Computed values

* Y<sub>2</sub>AlSi<sub>2</sub> (Immm, orthorhombic), (001)-plane biaxial strain: +1%: HISS density of states within about 0.2 eV of the Fermi level 0.360 states/eV per atom, energy relative to the unstrained cell 2.354 meV/atom, mean in-plane stress, positive in tension 1.769 GPa
* Pt<sub>6</sub>AuMn (Fm-3m, cubic): SCAN (remark: not the ground state; doubtful) density of states within about 0.2 eV of the Fermi level 0.831 states/eV per atom
* ZnScIrPt (F-43m): HSE06 density of states within about 0.2 eV of the Fermi level 0.211 states/eV per atom, mean Fermi velocity 5.219 10⁵ m/s
* V3S4Se2 (P3m1): r2SCAN+D3(BJ) density of states within about 0.2 eV of the Fermi level 0.445 states/eV per atom, spin polarisation near the Fermi level 79.79 %, largest spin moment on one atom 1.176 μB